First-principles data

DFT-r2SCAN predicts that LaNi2In (space group Pmma) has a modulus of rigidity (G) of 29 GPa and a Young's modulus (Y) of 78 GPa. derived from HSE06, and from the study of doping limits (r2SCAN, against HSE06's band edges) predicts that Si2BP (space group I-42d) has an energy difference between the n-type and p-type doping limits of 1.70 eV. DFT-r2SCAN gives BaSc2S4 (space group Pnma) a conduction-band density of states effective mass of 0.72 m_0, a density of states effective mass of holes m_dh of 1.20 m_0, a closest approach in energy of the next band to the lowest conduction band in the vicinity of the CBM of 0.21 eV, an electron effective mass in the lightest direction of 0.34 m_0, a maximum directional electron effective mass of 1.33 m_0 and an energy of the lowest opposite-spin conduction state above the conduction band minimum of 0.00 eV. DFT-r2SCAN gives Li4OBr2 (space group I4/mmm) a crystallographic density D_x of 3.21 g/cm^3, an energy relative to competing phases of 11 meV per atom and an E_coh per atom of 3.52 eV atom⁻¹. DFT-r2SCAN gives Sc3Ni2Ga9 (space group Immm) a total magnetic moment per atom of 0.0 Bohr magnetons per atom. DFT-r2SCAN predicts that Mg2Cu3Ge (space group P63/mmc) has a bulk modulus of 104 GPa. DFT-r2SCAN predicts that CaNiSi2 (space group Cmcm) has a formation energy per atom of -0.6 eV atom⁻¹. r2SCAN+rVV10 gives Fe2Ga2Se5 (space group C2/m) a mean atomic volume of 22 Å³/atom. DFT-r2SCAN gives BeGeAs2 (space group I-42d) a formation energy per atom of -0.2 eV atom⁻¹. DFT-r2SCAN predicts that In4S5 (space group C2/m) has a calculated energy band gap of 1.7 eV. In experiments on In4S5 (phase not stated), the band gap is 0.9 eV (single crystal, 293 K, p-type, from half-maximum of long-wavelength photoresponse edge, photoconductivity spectral edge). DFT-r2SCAN predicts that the La3Ni(001) surface (space group Pnma) has a workfunction of 2.9 eV. DFT-r2SCAN predicts that the FeCo4Ni4(211) surface (space group I4/mmm) has a workfunction of 4.5 eV. r2SCAN+rVV10 gives TiAsH (space group P-6m2) a crystallographic density D_x of 5.92 g/cm^3, an energy relative to competing phases of -83 meV per atom, an E_coh per atom of 4.24 eV atom⁻¹ and a total density of states (TDOS) at E_F of 0.03 per eV per atom. the study of adsorption in HSE06+D4 (starting from r2SCAN+rVV10's structures) predicts that the CuC2H4SI(001) surface (space group P-1) (slab: large) has an adsorption energy E_ads of CO calculated using HSE06 with the D4 dispersion correction of -0.11 eV. DFT (LDA) predicts that HoTiGe (space group P4/nmm) has a bulk modulus of 103 GPa. DD-r2SCANH with spin-orbit coupling predicts that ordered GaSb0.5As0.5 (space group I-42d) has a smallest vertical gap relative to the band gap E_g, both from DD-r2SCANH of 0.00 eV. r2SCAN+rVV10 gives the defect chalcopyrite HgGa2S4(101) surface a surface energy γ of 0.6 J/m². r2SCAN+rVV10 predicts that Ca(SH)Br (space group P63mc) has a formation energy per atom of -1.5 eV atom⁻¹. DFT-r2SCAN predicts that the (10-12) surface of NiAs-type TiAs (space group P63/mmc) has a workfunction of 4.1 eV. optB86b-vdW gives Ga2Se5 (space group C2/m) a crystallographic density D_x of 5.10 g/cm^3 and an energy relative to competing phases of 17 meV per atom. DFT-r2SCAN predicts that KNd2NbO6 (space group C2/m) has a mean atomic volume of 15 Å³/atom. r2SCAN+rVV10 predicts that LiSc3Te4 (space group I4/mmm) has an elongation of the equilibrium crystal habit of 1, a Wulff shape flatness of 1.01, a Wulff-averaged surface energy of 0.503 J/m², an energy of formation for a particle 5 nanometres in size of -1.228 eV atom⁻¹ and an equilibrium morphology sphericity of 0.81. DFT-r2SCAN gives Mn3Co4Ge (space group I4/mmm) a formation energy per atom of -0.2 eV atom⁻¹. DFT-r2SCAN gives LaCoGe (space group P4/nmm) an elongation of the equilibrium crystal habit of 1, a Wulff shape flatness of 2.362, a Wulff-averaged surface energy of 0.75 J/m² and an energy of formation for a particle 5 nanometres in size of -0.445 eV atom⁻¹.